Cl6 Tl2 Zr1 (P2$_1$/c, monoclinic) was studied in r2SCAN, where its electronic permittivity equals 3.80.